Computed values

PbV2O6 in Pnma
functional: r2SCAN
mean electron effective mass: 6.90 m_e

Ag2BeSnSe4 in I-4, no. 82
functional: r2SCAN+rVV10
mean electron effective mass: 0.14 m_e

CaCu2O3 in Pmmn
functional: r2SCAN
mean electron effective mass: 3.10 m_e

Cs3Rb2KAs2 in P3m1, no. 156
functional: r2SCAN+rVV10
mean electron effective mass: 0.20 m_e

Cs4RbKAs2 in P-6m2, no. 187
functional: r2SCAN+rVV10
mean electron effective mass: 0.21 m_e

C11H19NO4 in P1
functional: r2SCAN+rVV10
mean electron effective mass: 5.10 m_e

RaFeOsO6 in P312, no. 149
functional: r2SCAN+U
mean electron effective mass: 1.90 m_e

Rb2NaTl3Cl6 in C2/m, no. 12
functional: r2SCAN+rVV10
mean electron effective mass: 0.53 m_e

LaGaIrO6 in P-31c, no. 163
functional: r2SCAN
mean electron effective mass: 2.50 m_e

TlCoVCl6 in C2, no. 5
functional: r2SCAN+U+rVV10
mean electron effective mass: 14.00 m_e

MgZnSe2 in Pna21, no. 33
functional: r2SCAN+rVV10
mean electron effective mass: 0.19 m_e

CsBiCo2Br8 in R-3, no. 148
functional: r2SCAN+U+rVV10
mean electron effective mass: 12.00 m_e

Sr3CoRhO6 in C2/c
functional: r2SCAN+U
mean electron effective mass: 27.00 m_e

C4H12AlF5N10 in Fdd2
functional: r2SCAN+rVV10
mean electron effective mass: 7.80 m_e

LiSc2TaN4 in Fmm2
functional: r2SCAN
mean electron effective mass: 0.49 m_e

C12H24N2O2 in P21/c, no. 14
functional: r2SCAN+rVV10
mean electron effective mass: 2.10 m_e

K7O2ICl2 in I4/mmm
functional: r2SCAN+rVV10
mean electron effective mass: 0.55 m_e

NaGdTiO4 in P4/nmm, no. 129
functional: r2SCAN
mean electron effective mass: 0.92 m_e

KBiF6 in Ia-3, no. 206
functional: r2SCAN
mean electron effective mass: 1.50 m_e

KBiMnBr6 in P-31c
functional: r2SCAN+U+rVV10
mean electron effective mass: 2.20 m_e

Tl2CeTmSe4 in P2/m, no. 10
functional: r2SCAN+rVV10
mean electron effective mass: 5.80 m_e

RbTb2CuS4 in Cmcm, no. 63
functional: r2SCAN
mean electron effective mass: 0.64 m_e

BaCa2WN4 in Pmn21
functional: r2SCAN
mean electron effective mass: 1.40 m_e

C7H11N3O3 in P-1
functional: r2SCAN+rVV10
mean electron effective mass: 12.00 m_e